(10-10) Ca3Au2AgIn3 surface [P-62m], 20.5-Å-thick slab / WC / work function 2.61 eV
TaWGe2Si2 [P4/mmm], (110) surface, 4.6 Å film / PBEsol / work function 4.53 eV
(1 0 0) Pd7Ni5 surface [C2/m], 5.4-Å-thick slab / PBEsol / work function 5.06 eV
(1 1 0) Co3CuAl4 surface [P2/m], 9.2-Å-thick slab / HSE06 / work function 4.57 eV
In2Sb4Se4Te5, Ge substituting for Sb (site 2 of 4) in a sheet, 1 in 8 / BEEF-vdW (remark: doubtful: the cells may differ in a second way, such as a distortion that only some of them made, so their differences needn't come from the stated change) / work function 5.29 eV
Ta3W, slab cut parallel to the (110) plane, thickness ≈ 9 Å, Mo substituted for the outermost W / PBEsol / work function 4.73 eV
(3 1 1) RuRh3 surface [Pm-3m], 9.1-Å-thick slab / HSE06 / work function 4.83 eV
(1 0 0) CoNiCu surface [P4/nmm], 4.9-Å-thick slab / HSE06 (remark: doubtful) / work function 4.13 eV